When ScCeNaCl6 in C2/c is calculated with r2SCAN+U, the local magnetic moment on Ce is 1.21 μB and the local magnetic moment on Sc is 0.42 μB.
We ran r2SCAN+rVV10 on C6H6N6S in P21/c and found that its me* along b is 4.0 m_e, its electron effective mass me* at 2° from a is 4.5 m_e and its me* (2° from c*) is 6.3 m_e.
We ran r²SCAN on HfZr3Al8 in R3m and found that its R(450 nm) is 55 %, its R(550 nm) is 57 %, its R(633 nm) is 58 % and its R(650 nm) is 59 %.
We ran HSE06 on PtPdAgF6 in P4_2nm and found that its calculated band gap Eg is 1.2 eV.
We ran r2SCAN+U shifted to the HSE06 gap on TiIn2FeO6 in P1 and found that its refractive index n (λ → ∞) is 2.19, its ε∞ is 4.79, its n at 589 nm is 2.31, its Δn(λ → ∞) is 0.081, its birefringence Δn at 589 nm is 0.109 and its threshold energy for direct absorption of 1 per micrometer is 2.34 eV.
We ran r2SCAN+rVV10 shifted to the HSE06 gap on C8H10Mn3N8O10 in P2_1/c and found that its n(589 nm) at 27° from c is 1.56, its index of refraction along b at a wavelength of 589 nm is 1.84 and its n(589 nm) at 34° from the a axis is 1.90.
We ran r²SCAN on MnYbNaS3 in P2_1/m and found that its formation energy is -1.6 eV per atom.
We ran r²SCAN on Ni2YSb in P6_3/mmc and found that its nearest-neighbour bond length d(Ni–Sb) is 2.57 Å and its nearest-neighbour bond length d(Y–Ni) is 2.88 Å.
When CeMn(PO4)2 in P-3m1 is calculated with r2SCAN+U, the electron occupation of the 5d subshell per cerium atom is 1.3, the occupied Ce 5d band center relative to the valence band maximum is -4.42 eV, the electron occupation of the 4f subshell per cerium atom is 0.9, the occupied Ce 4f band center relative to the valence band maximum is -2.22 eV, the electron occupation of the 3d subshell per manganese atom is 5.1 and the occupied Mn 3d band center relative to the valence band maximum is -1.99 eV.
When HfVP3O12 in R3c is calculated with r2SCAN shifted to the HSE06 gap, the refractive index n (λ → ∞) is 1.96, the ε∞ is 3.85, the n at 589 nm is 2.16, the Δn(λ → ∞) is 0.056, the birefringence Δn at 589 nm is 0.092 and the threshold energy for direct absorption of 1 per micrometer is 2.66 eV.
We ran r2SCAN+rVV10 on Hg3UBr6 in Pnnm and found that its maximum local spin magnetic moment μ_spin within a sphere is 1.21 μB and its energy difference E_non-AM − EAM between the most stable non-altermagnetic and altermagnetic orders is -1.8 meV per magnetic atom.
When BiTlRb2O4 in I-4 is calculated with r2SCAN shifted to the HSE06 gap with spin–orbit coupling, the refractive index n (λ → ∞) is 2.17, the ε∞ is 4.71, the n at 589 nm is 2.96, the Δn(λ → ∞) is 0.119, the birefringence Δn at 589 nm is 0.105 and the threshold energy for direct absorption of 1 per micrometer is 2.14 eV.